First-principles data

With BLYP, we obtain for the (100) surface of VCoSi (Pnma) (8.8 Å film) a density of states within about 0.2 eV of the Fermi level of 0.815 states/eV per atom.

With WC, we obtain for the (11-20) surface of CdSnAs2 (R-3m) (7.9 Å film) a density of states within about 0.2 eV of the Fermi level of 0.451 states/eV per atom.

With DFT (PBEsol), we obtain for hexagonal NiSe a density of states within about 0.2 eV of the Fermi level of 0.616 states/eV per atom and a mean Fermi velocity of 4.469 10⁵ m/s.

Calculations on the (100) surface of PdNiGeSi (Pmn2_1) (6.7 Å film) with DFT (PBE) yield a density of states within about 0.2 eV of the Fermi level of 0.392 states/eV per atom.

Calculations on the (100) surface of D0a NbNi3 (4.2 Å film) with DFT (PBEsol) yield a density of states within about 0.2 eV of the Fermi level of 0.936 states/eV per atom.

With DFT (PBEsol), we obtain for the (11-20) surface of CoAl2 (P-3m1) (6.9 Å film) a density of states within about 0.2 eV of the Fermi level of 0.804 states/eV per atom, a spin polarisation near the Fermi level of -37.04 % and a largest spin moment on one atom of 1.182 μB.

Calculations on a slab model of the (001) surface of FeMoSi2 (about 9 Å thick (on the ordered crystal's own axes)) with DFT (PBEsol) yield a density of states within about 0.2 eV of the Fermi level of 0.932 states/eV per atom, a spin polarisation near the Fermi level of -11.79 % and a largest spin moment on one atom of 1.379 μB.

With DFT (LDA), we obtain for the (001) surface of pyrite CuS2 (8.6 Å film) a density of states within about 0.2 eV of the Fermi level of 0.546 states/eV per atom.

Calculations on the (110) surface of MoNiSi (F-43m) (3.9 Å film) with BLYP (remark: doubtful) yield a density of states within about 0.2 eV of the Fermi level of 0.634 states/eV per atom.

With DFT (PBE), we obtain for the (110) surface of FeCo2Pt (Pmmm) (6.3 Å film) a density of states within about 0.2 eV of the Fermi level of 1.071 states/eV per atom, a spin polarisation near the Fermi level of -71.97 % and a largest spin moment on one atom of 2.770 μB.

With optB88-vdW, we obtain for a freestanding sheet of 1T-TiSe2 (1 layer) a density of states within about 0.2 eV of the Fermi level of 0.319 states/eV per atom.

Calculations on the (100) surface of PtNiSi2 (Pmn2_1) (5.2 Å film) with DFT (PBEsol) yield a density of states within about 0.2 eV of the Fermi level of 0.437 states/eV per atom.

Calculations on the (110) surface of CoFe (Cmme) (9.1 Å film) with WC yield a density of states within about 0.2 eV of the Fermi level of 0.967 states/eV per atom, a spin polarisation near the Fermi level of -60.49 % and a largest spin moment on one atom of 2.910 μB.

Calculations on the (110) surface of YHg (Pm-3m) (13.0 Å film) with DFT (r2SCAN) (remark: doubtful) yield a density of states within about 0.2 eV of the Fermi level of 0.700 states/eV per atom.

Calculations on the (101) surface of L10 TiAl (13.9 Å film) with WC yield a density of states within about 0.2 eV of the Fermi level of 1.117 states/eV per atom.

Calculations on a slab model of the (10-10) surface of ZnO (about 8 Å thick, with Se for the outermost O) with AM05 yield a density of states within about 0.2 eV of the Fermi level of 0.139 states/eV per atom.

Calculations on the (110) surface of ordered Hf0.5Zr0.5N (P4/mmm) (4.6 Å film) with DFT (PBEsol) yield a density of states within about 0.2 eV of the Fermi level of 0.500 states/eV per atom.

Calculations on the (001) surface of CaGe (Cmcm) (7.9 Å film) with DFT (r2SCAN) yield a density of states within about 0.2 eV of the Fermi level of 0.445 states/eV per atom.

With DFT (PBEsol), we obtain for epsilon-Cu3Sn (Pmmn) a density of states within about 0.2 eV of the Fermi level of 0.268 states/eV per atom.

Calculations on a (110) film of Co (about 9 Å thick) with DFT (PBE) yield a density of states within about 0.2 eV of the Fermi level of 1.096 states/eV per atom, a spin polarisation near the Fermi level of -70.76 % and a largest spin moment on one atom of 1.853 μB.

Calculations on a slab model of the (110) surface of TaC (about 8 Å thick, with Nb for the outermost Ta) with DFT (PBE) (remark: doubtful) yield a density of states within about 0.2 eV of the Fermi level of 0.479 states/eV per atom.

Calculations on the (10-10) surface of HfTa2C3 (P-3m1) (11.0 Å film) with DFT (PBEsol) yield a density of states within about 0.2 eV of the Fermi level of 0.285 states/eV per atom.

Calculations on Al (Fm-3m) with DFT (LDA) yield a density of states within about 0.2 eV of the Fermi level of 0.383 states/eV per atom and a mean Fermi velocity of 14.91 10⁵ m/s.

Calculations on ReSi (P2_13) with DFT (PBEsol) yield a density of states within about 0.2 eV of the Fermi level of 0.647 states/eV per atom.

With optB88-vdW, we obtain for the (111) surface of Pt3Hg (Pm-3m) (4.6 Å film) (remark: doubtful) a density of states within about 0.2 eV of the Fermi level of 1.318 states/eV per atom.

Calculations on CaGaAl2As (P3m1) with DFT (PBE) yield a density of states within about 0.2 eV of the Fermi level of 0.225 states/eV per atom.

Calculations on the (010) surface of TiVSi4 (Amm2) (5.2 Å film) with DFT (r2SCAN) yield a density of states within about 0.2 eV of the Fermi level of 0.664 states/eV per atom.

With DFT (PBE), we obtain for a sheet of CoSBr (Pmmn) (1 layer) a density of states within about 0.2 eV of the Fermi level of 0.346 states/eV per atom.

Calculations on ordered Ca0.75Sr0.25 (Pm-3m) with DFT (r2SCAN) yield a density of states within about 0.2 eV of the Fermi level of 1.226 states/eV per atom.

Calculations on a slab model of the (10-10) surface of Ta2NbN3 (about 14 Å thick (on the ordered crystal's own axes), with P for the outermost N) with RPBE yield a density of states within about 0.2 eV of the Fermi level of 0.344 states/eV per atom.

Calculations on the (110) surface of B2 NiMn (Pm-3m) (10.3 Å film) with DFT (PBEsol) yield a density of states within about 0.2 eV of the Fermi level of 0.621 states/eV per atom, a spin polarisation near the Fermi level of -29.74 % and a largest spin moment on one atom of 3.644 μB.

With rVV10, we obtain for FeOCl (Pmmn) (remark: not the ground state) a density of states within about 0.2 eV of the Fermi level of 0.969 states/eV per atom, a spin polarisation near the Fermi level of -44.26 % and a largest spin moment on one atom of 3.100 μB.